{"formula": "CuHg₂AlSe₄", "sg": "I-4, no. 82", "case": "for T = 300 K", "xc": "r2SCAN+rVV10", "cubic anharmonic force as a percentage of the harmonic force at classical thermal displacements": 24, "four-phonon percentage of the total scattering rate of heat-carrying phonons": 37, "off-diagonal contribution to lattice thermal conductivity in percent": 13}
{"formula": "YBiO₃", "sg": "C2/m, no. 12", "case": "conduction electrons", "xc": "HSE06 + SOC", "thermopower at 300 K for a doping level of 1e+18 cm⁻³ [μV K⁻¹]": -540, "thermopower at 300 K for a doping level of 1e+19 cm⁻³ [μV K⁻¹]": -343, "thermopower at 300 K for a doping level of 1e+20 cm⁻³ [μV K⁻¹]": -160, "thermopower at 300 K for a doping level of 1e+21 cm⁻³ [μV K⁻¹]": -47}
{"formula": "MnSbF₄", "sg": "I4₁/amd, no. 141", "xc": "r2SCAN+U and HSE06", "position of the strongest infrared absorption band [cm^-1]": 287, "intensity of the strongest IR band [km/mol]": 1887, "total IR intensity [km/mol]": 2861, "ω_LO,max [cm^-1]": 479}
{"formula": "hexagonal GeSb₂Te₄", "xc": "r2SCAN + SOC", "remark": "The undoped crystal's own electrons and holes change the coefficient by 10 μV/K or more up to 10¹⁸ per cm³ at 300 K, up to 10¹⁹ at 600 K and up to 10²⁰ at 900 K, and the second set's often at heavier doping and lower temperature too. Those values hang on the gap, and on giving electrons and holes the same relaxation time. r2SCAN usually makes a gap too narrow. HSE06 gives these bands a gap of 0.21 eV", "equilibrium electron-hole pair density of the undoped crystal at 300 K [per cm³]": 3.4e+17, "equilibrium electron-hole pair density of the undoped crystal at 600 K [per cm³]": 4.7e+18, "equilibrium electron-hole pair density of the undoped crystal at 900 K [per cm³]": 2.1e+19}